| Crystal | Space group | Case | Functional | Result |
|---|---|---|---|---|
| MgZn2As2 | P-3m1 | - | B3LYP | net magnetization 0.00 μ_B/atom |
| Hg₈MnAs₇P₈ | Cm | anion: P | r2SCAN+rVV10 | ΔE_rxn for hydrolytic decomposition yielding PH₃ -0.48 eV per H₂O |
| Sc4Pd3In | Im-3m | - | r²SCAN | atomic volume 19.0 A^3/atom |
| MoWTa | Fmm2 | - | r2SCAN+rVV10 | ΔE_f -0.08 eV/atom |